DFT results

* Ba₂Se₃ (I4₁md, #109): r2SCAN+rVV10 magnetic moment 0.0 μ_B/atom
* Sc₅O₇ (C2/m, #12): r2SCAN, for the best-conducting or the mean polarisation ħω_p of the lowest plasmon (most conductive polarisation or polarisation average) 1.56 eV
* CuAu-ordered GaAlN₂: HSE E_form -1.0 eV/atom
* KBaCeSbO₆ (F4̄3m, #216): HSE highest zone-centre vibrational wavenumber from HSE06, excluding the LO shift 782 cm-1, IR intensity of the strongest mode (HSE06) 4686 km/mol per formula unit, volume-normalized sum of all IR mode intensities calculated with HSE06 70.78 km/mol per Å³, HSE06 IR intensity ratio I_max/ΣI 45 %, HSE06 frequency of the most intense IR mode 580 cm-1